compound & space group & system & method & remark & substitutional energy [eV] \\
\hline
TiMoTe4 & P-6m2 & As substituting for Te (next to 3 Ti), 1 in 16 & MACE-MPA-0 (machine-learned potential) & doubtful: it includes the strain energy of another functional's geometry & 0.6 \\
orthorhombic ordered PdSi0.5Ge0.5 & #26 & C substituting for Si, 1 in every 8 substituted & r²SCAN & doubtful: it includes the strain energy of another functional's geometry & 4.1 \\
CaCl2-type GeO2 & - & F substituting for O, doped at 1 in 16, biaxially strained by -1% in the (100) plane & PBEsol & - & 1.2 \\
rhombohedral ordered In1.5Ga0.5S3 & #146 & Hg substituting for In (site 3 of 3), 1 in every 9 substituted & LDA & doubtful: it includes the strain energy of another functional's geometry & 2.2 \\
Mg3VN3 & Cmcm & C substituting for N (5-fold site), 1 in 12 & PBE & doubtful: it includes the strain energy of another functional's geometry & 3.1 \\
trigonal ordered Mg0.5Cd0.5S & #156 & Te substituting for S (next to 1 Cd and 3 Mg), 1 in every 18 substituted & r²SCAN & - & 1.2 \\
Hf3Ru3As2P & P3 & Si substituting for As (next to 3 Hf and 6 Ru), 1 in 6 & PET-OMat-S (machine-learned potential) & - & -0.9 \\
tetragonal WO3 & #130 & Nb substituting for W, 1 in every 8 substituted & r²SCAN & doubtful: it includes the strain energy of another functional's geometry & 1.0 \\
hexagonal Mg2WB6 (magnesium tungsten boride) & #191 & Cd substituting for Mg, 1 in every 8 substituted & PET-OMat-S (machine-learned potential) & - & 2.3 \\
monoclinic GeSi2N4 & #6 & O substituting for N (site 5 of 8), 1 in every 16 substituted & PBE & - & -0.1 \\
trigonal MoSiC2 & #156 & P substituting for C (site 4 of 6), 1 in every 24 substituted & PET-MAD-S 1.6 (machine-learned potential) & - & -0.3 \\
cubic Si7C & #215 & Li substituting for Si (next to 1 C), 1 in every 28 substituted & r²SCAN & - & 0.9 \\
trigonal TiSSe & #156 & Bi substituting for Se (site 3 of 3), 1 in every 12 substituted & optB88-vdW & doubtful: it includes the strain energy of another functional's geometry & 1.8 \\
Li4AgCl5 & R-3m & Hg substituting for Li (site 2 of 2), 1 in 12 & PBE & - & 3.8 \\
rhombohedral ordered Sc0.75Ga0.25N & #166 & Hg substituting for Ga, 1 in every 4 substituted & PBE & - & 4.5 \\
hexagonal WVS2Te2 & #187 & Cr substituting for vanadium, 1 in every 4 substituted & PBE+D3(BJ) & - & 0.5 \\